DFT results

Within r2SCAN+rVV10, CdGeI₄ [C2/m] (pressurized to 4 GPa) is found to have a longest I–X distance (X = first-shell neighbor) of 2.950 Å and a ΔV/V0 of -12.92 %.